First-principles data

Pt$_6$Ni$_5$Al (C2/m, no. 12), (100) facet, t$_{film}$ = 12.9 Å by BEEF-vdW (remark: doubtful: it includes the strain energy of another functional's geometry) -> specific surface energy 1.56 J m-2
HgZn3S4 (P3m1), (11-20) surface, 5.8 Å film by r2SCAN+rVV10 (remark: doubtful: it includes the strain energy of another functional's geometry) -> specific surface energy 0.55 J m-2
Ga2SSeTe (Cm), (010) surface, 5.8 Å film by HSE -> specific surface energy 0.30 J m-2
Pd$_3$S$_2$ (R32, no. 155), (10-11) facet, t$_{film}$ = 4.4 Å by r²SCAN -> specific surface energy 0.66 J m-2
Hf$_2$GaC (R-3m, no. 166), (11-20) facet, t$_{film}$ = 8.1 Å by r²SCAN -> specific surface energy 2.52 J m-2
MgCdTe2 (Cm), (010) surface, 4.6 Å film by GGA-PBEsol -> specific surface energy 0.28 J m-2
MnP-type NiGe, (010) facet, t$_{film}$ = 3.4 Å by vdW-DF-cx (remark: doubtful: it includes the strain energy of another functional's geometry) -> specific surface energy 1.64 J m-2
CrGeO4 (I41md), (110) surface, 8.8 Å film by CHGNet 0.3.0 (machine-learned potential) -> specific surface energy 0.69 J m-2